Compound; Case; Method; Ground-state q_Bader(Cu) [e]; Bader atomic charge q(Cu) in the core-hole final state, hole charge counted [e]
bare Cu(111) surface; "surface Cu atom (bonded to 9 Cu, and to N of the adsorbate; 0.2 Å above the adsorbate-free surface's top heavy atom) beside intact adsorbed HNMe2, 1.14 nm⁻² coverage"; r2SCAN on r2SCAN+rVV10 geometries; 0.16; 0.66